First-principles data

Formula, System, Functional, Minimum bond distance r_min(Rh–Rh) [Å], Longest Rh–Rh bond length [Å], Interatomic distance of the Rh-C bond (substrate to adsorbate) [Å]
bare Rh(111), "surface Rh atom (bonded to 9 Rh, and to C of the adsorbate; 0.1 Å above the adsorbate-free surface's top heavy atom) beside intact adsorbed hexafluoroacetylacetone (enol), coverage 1.01 per nm²", r2SCAN+rVV10, 2.66, 2.77, 2.12